Simulation summary

At the MACE-MPA-0 (machine-learned potential) level, the neutral Ag vacancy (VAg) in BaMgAg [No. 129] (24-atom cell, from the pure elements) shows a defect formation energy of 0.99 eV. According to SCAN, a neutral O interstitial (O_i) in ordered YIn1.5Al1.5N4 [No. 81] (32-atom cell, from the pure elements) (remark: doubtful: it includes the strain energy of another functional's geometry) has a defect formation energy of -0.41 eV. According to PET-OMat-S (machine-learned potential), the neutral Ge vacancy (VGe) in Fe5Ge [No. 164] (36-atom cell, Fe-rich) has a defect formation energy of 2.07 eV. At the MACE-MPA-0 (machine-learned potential) level, the neutral Ni vacancy (VNi) (site 4 of 9) in Fe3Co3PdNi9 [No. 6] (32-atom cell, from the pure elements) shows a defect formation energy of 1.24 eV. According to BEEF-vdW, a neutral Cu-on-As antisite (next to 3 Cu) in Sr2NiCuAs2 [P-6m2] (24-atom cell, from the pure elements) (remark: doubtful) has a defect formation energy of 2.40 eV. According to PBEsol, the neutral Y vacancy (VY) in a sheet of YFBr2 (36-atom cell, from the pure elements) has a defect formation energy of 11.66 eV. According to BEEF-vdW, a neutral In interstitial in Sc6In2O [Fm-3m] (36-atom cell, from the pure elements) (remark: doubtful: it includes the strain energy of another functional's geometry) has a defect formation energy of 3.36 eV. At the MS0 level, the neutral Y vacancy (VY) (site 1 of 3) in ordered YIn0.2Al0.8 [No. 123] (40-atom cell, from the pure elements) (remark: doubtful: it includes the strain energy of another functional's geometry) shows a defect formation energy of 1.54 eV. According to HSE06, a neutral Si vacancy (site 7 of 8) in GeSi11 [Fmm2] (36-atom cell, Ge-rich) (remark: doubtful: it includes the strain energy of another functional's geometry) has a defect formation energy of 4.12 eV. According to PET-MAD-S 1.6 (machine-learned potential), a neutral Mg-on-Pt antisite defect (MgPt) in MgZr3Pt2PdAl2 [No. 8] (27-atom cell, from the pure elements) has a defect formation energy of 3.26 eV. At the r2SCAN level, the neutral La vacancy (VLa) in La2NiGeO6 [No. 12] (30-atom cell, from the pure elements) (remark: not the ground state) shows a defect formation energy of 11.60 eV. At the PET-MAD-S 1.6 (machine-learned potential) level, a neutral Ta-on-W antisite defect (TaW) (next to 8 W) in TaW8 [No. 139] (27-atom cell, Ta-rich) shows a defect formation energy of -0.30 eV. At the r2SCAN level, a neutral Sn-on-Ge antisite defect (SnGe) (site 5 of 6) in ordered Sn0.3125Ge0.375Si0.3125 [No. 1] (32-atom cell, from the pure elements) shows a defect formation energy of 0.03 eV. According to MACE-MPA-0 (machine-learned potential), the neutral As self-interstitial (As_i) in AgAsO3 [No. 148] (30-atom cell, from the pure elements) has a defect formation energy of 1.84 eV. At the HSE06 level, a neutral Ta-on-Pb antisite defect (TaPb) in Pb2AlTaO6 [No. 148] (40-atom cell, from the pure elements) (remark: doubtful: it includes the strain energy of another functional's geometry) shows a defect formation energy of 2.93 eV. According to LDA, a neutral Bi vacancy (site 3 of 3) in Sc2Bi3SbTe9 [P1] (30-atom cell, from the pure elements) (remark: doubtful: it includes the strain energy of another functional's geometry) has a defect formation energy of 2.61 eV.